DFT results

Within r2SCAN meta-GGA, Ir2ZrCa (P4/mmm, #123) is found to have a volume of 18.8 Å³/atom.
RbCdIrBr4Cl2 (C2) (+2.4% biaxial strain in the (100) plane) was studied in DFT (PBEsol), where its volume equals 32.9 Å³/atom.
Ga2Ag2STe3 (C2, #5) was studied in HSE06 hybrid DFT, where its volume equals 28.4 Å³/atom.
Within HSE06+D3(BJ), 1T-vanadium diselenide (+1.6% biaxial strain in the (0001) plane, other dimensions held) is found to have a lowest optical phonon at the zone centre (negative if imaginary) of 151.0 cm⁻¹.
Cu2MgSiTe3Se (Cm, #8) was studied in r2SCAN0, where its calculated smallest direct gap equals 2.610 eV.
Within r2SCAN meta-GGA, In7P4Sb3 (R3m) (remark: without LO-TO splitting) is found to have a highest zone-center phonon frequency of 315 cm-1.
Within DFT (PBEsol), MoMnIrNi (Pmmm) (remark: doubtful) is found to have a lowest optical phonon at the zone centre (negative if imaginary) of 138.3 cm⁻¹.
Within r2SCAN meta-GGA, TlHg2LiS4 (I-42m, #121) is found to have a lattice constant a of 5.842 Å, a lattice constant c of 11.67 Å, a density of 6.178 g/cm³, a mean distance to the nearest neighbour of 2.484 Å and a mean distance from S to its 4 nearest neighbours of 2.529 Å.